Computed values

| formula | case | functional | remark | C_Q (e²qQ/h) of ¹⁷O [MHz] |
|---|---|---|---|---|
| a-InGaZnO$_4$ (cooling rate 3 K/ps) | O atom (bonded to 1 In, 1 Ga and 1 Zn at 1.83 to 2.08 Å), defect-free, quenched sample 2 | r²SCAN with semicore states | such values missed their lab check; a learned potential made the glass | 4.56 |
| amorphous In-Ga-Zn oxide (In:Ga:Zn = 3:1:2) | O atom (bonded to 2 In and 2 Zn at 1.92 to 2.23 Å), defect-free, quenched sample 2 | LAK on r²SCAN geometries | such values missed their lab check; a learned potential made the glass | -1.71 |